electron-attachment-induced fragmentation of vapor-phase TaCl5(NH3) into TaCl4(NH3)⁻ and neutral Cl
functional: r²SCAN-D4//ωB97X-D3(BJ)
remark: not checked against measurements
minimum energy thermochemically required for the reaction at 0 K: 2.49 eV

gas-phase dissociative ionization e⁻ + SiMe2I → SiMeI⁺ + CH3 + 2 e⁻
functional: r²SCAN-D4//ωB97X-D3(BJ)
remark: not checked against measurements
minimum energy thermochemically required for the reaction at 0 K: 10.51 eV

the gas-phase dissociative electron attachment e⁻ + TeMe → Te⁻ + CH3
functional: CCSD(T)//ωB97X-D3(BJ)
remark: not checked against measurements
minimum energy thermochemically required for the reaction at 0 K: 0.32 eV

gas-phase dissociative ionization e⁻ + Ru(Me-amd)2(CO)2 → Ru(Me-amd)2(CO) + CO⁺ + 2 e⁻, Me-amd: N,N'-dimethylacetamidinato
functional: r²SCAN-D4//ωB97X-D3(BJ)
remark: not checked against measurements
minimum energy thermochemically required for the reaction at 0 K: 15.89 eV